DFT results

A (100) film of HfAgZn (approximately 8 Å thick, indexed in the unit cell of the ordered structure) was studied in HSE06, where its density of electronic states g(E) within roughly 0.2 eV on either side of the Fermi level equals 0.529 states/eV per atom. The (100) facet of Ti5Te (Cmmm, No. 65) (film thickness 6.0 Å) was studied in HSE03, where its density of electronic states g(E) within roughly 0.2 eV on either side of the Fermi level equals 1.007 states/eV per atom. Ru4NiAl5 (P4/mmm) was studied in HSE06, where its density of electronic states g(E) within roughly 0.2 eV on either side of the Fermi level equals 0.477 states/eV per atom. Within rev-vdW-DF2, AuCu (Pm-3m) is found to have a density of electronic states g(E) within roughly 0.2 eV on either side of the Fermi level of 0.305 states/eV per atom and a mean Fermi speed of 10.90 10⁵ m/s. Rh2PdZn3 (P4/mmm, No. 123) was studied in r2SCAN+D3(BJ)+SOC, where its density of electronic states g(E) within roughly 0.2 eV on either side of the Fermi level equals 0.377 states/eV per atom. Within r2SCAN+rVV10, the (100) surface of YNiP2 (I-4m2) (9.4 Å film) is found to have a density of electronic states g(E) within roughly 0.2 eV on either side of the Fermi level of 0.446 states/eV per atom. Within HSE03, the (110) facet of CoPt2 (I4/mmm, No. 139) (film thickness 3.8 Å) is found to have a density of electronic states g(E) within roughly 0.2 eV on either side of the Fermi level of 0.442 states/eV per atom, an electron spin polarization in an energy window around EF of -27.25 % and a maximum spin magnetic moment on a single atom of 2.564 μB. Within WC, the (111) facet of Ra2Sn (Fm-3m, No. 225) (film thickness 19.6 Å) is found to have a density of electronic states g(E) within roughly 0.2 eV on either side of the Fermi level of 0.506 states/eV per atom.